Simulation summary

When the reaction [C7H17NO2Si]H* + Hf(NMe2)4 → [C7H17NO2Si]Hf(NMe2)3* + HNMe2 (Hf(NMe2)4 = tetrakis(dimethylamido)hafnium) at a full inhibitor layer of (3-aminopropyl)triethoxysilane (bound by APTES + H* → SiC7H18NO2* + C2H6O; 1.7 per nm²), less one molecule per cell, on a-HfO2 with an OH site density of 6.7 sites/nm² (1.19 nm² cell) is calculated with rev-vdW-DF2//r²SCAN+rVV10 (remark: not checked against measurements; one patch of a glass that a learned potential made; the reference layer relaxed to a lower form), the transition-state energy referenced to the reactants at infinite separation is 0.48 eV, the ETS − EIS, with the adsorbed state as initial state (IS) is 1.68 eV, the reaction energy from the separated reactants to the adsorbed products is -0.27 eV and the ΔE_rxn (separated reactants → separated products) is 0.15 eV.